Calculated properties

Sr2Zn4AlSn3 in C222 was studied in DFT (r2SCAN), where its lattice parameter a equals 6.359 Å, its cell parameter along the b axis equals 6.362 Å and its length of lattice vector c equals 11.45 Å.